formula, case, theory, remark, d(Mo–N) of the reacting pair at the TS [Å], d(Mo–C) of the reacting pair at the TS [Å]
bare TiN(100), "reaction [C2H6N]* + Mo(CO)6 → [C2H6N]Mo(CO)5* + CO at a full inhibitor layer of bis(dimethylamino)dimethylsilane (bound by SiMe2(NMe2)2 → SiC4H12N* + C2H6N*; 1.1 per nm²), 1.78 nm² cell", r2SCAN+rVV10, an unconfirmed saddle, 3.04, 3.05